Computed values

Calculations on the band of the bend of OH bonded to Si (the lower in wavenumber of 2 such; one mode per cell) at the reacting site after the step O-HfCl3* + tBuOH → O-HfCl2(OtBu)* + HCl (earlier: HfCl4 binds at O-H and loses Cl as HCl) on (101) surface of α-cristobalite SiO<sub>2</sub> with 4.9 Q³ silanols/nm² (A<sub>cell</sub> = 1.6 nm²) with r2SCAN+rVV10 (remark: such values missed their lab check in r2SCAN+rVV10; the product may have lower forms) yield a harmonic vibrational frequency of 868 1/cm.